Calculated properties

According to DD-RSH-CAM, interstitial Mn in diamond cubic Si (Fd-3m) has a distance from the Mn atom to its nearest neighbour, Si (charge +2) of 2.48 Å, a distance from the Mn atom to its nearest neighbour, Si (charge +1) of 2.47 Å and a distance from the Mn atom to its nearest neighbour, Si (charge 0) of 2.44 Å.